First-principles data

Q: What does rev-vdW-DF2//r2SCAN+rVV10 give for the reaction HfI4 → HfI3* + I* at a full inhibitor layer of 3-hexyne (bound by hexyne → C6H9* + ½ H2; 3.2 per nm²), less one molecule per cell, on pristine Ru(0001) (1.57 nm² cell) (remark: not checked against measurements; from a constrained structure, not a true saddle; the inhibitors move aside, over an unknown barrier; the top may be a constrained point on the way into the layer)?
A: The TS energy relative to separated reactants is 0.00 eV and the increase in TS energy caused by the inhibitor, relative to the uninhibited surface, each at its best site is 4.93 eV.

Task: estimate the RPBE on rescaled r2SCAN geometries result for Ru$_{2}$Si [No. 62].
Answer: bulk N(E$_{F}$) 0.802 states/(eV atom)

Q: What does rev-vdW-DF2//r2SCAN+rVV10 give for the reaction Hf* + 4 F* + 2 SiCl4(g) → Hf vacancy + HfF2Cl2(g) + 2 SiFCl3(g) at a top Hf atom (originally bonded to 6 F) on HfF4(100) (1.52 nm² cell) (remark: r2SCAN+rVV10 missed its lab check on which materials etch)?
A: The overall ΔE per removed atom is 2.15 eV.

Task: estimate the r2SCAN+rVV10 result for the HfN/GaN/HfN stack in short circuit ((0001)-oriented wurtzite film, N-terminated (111) electrodes) (8 cation planes thick, rock-salt HfN strained to fit the film, abrupt single-domain model) (remark: not checked against measurements; an electrode reconstructed; sensitive to the k-mesh; a band edge is near the Fermi level in r2SCAN+rVV10, so carriers may spill into the film).
Answer: out-of-plane electric field in the film (negative when opposite to the polarization) 2.1 MV/cm